Q: What does r2SCAN ΔSCF on r2SCAN+rVV10 geometries give for a surface Hf atom (bonded to 6 O, and to Cl of the adsorbate; 3.2 Å below the adsorbate-free surface's top heavy atom) beside intact adsorbed MoOCl4 on non-crystalline HfO2 carrying 6.7 OH per nm² of surface (adsorbed at a surface density of 0.84 × 10¹⁴ per cm²) (remark: its lab check passed, but had no case like this; one small patch, and a learned potential made the glass; at best metastable, as a reacted form is lower; a bond of the surface opens; less sure for a transition metal in a compound)?
A: The Hf 4f7/2 chemical shift referenced to the substrate's own Hf 4f7/2 line is 0.58 eV, the Hf 4f7/2 CLS in the initial-state approximation, relative to the substrate peak is 0.67 eV and the final-state contribution to the Hf 4f7/2 core-level shift relative to the substrate peak is -0.09 eV.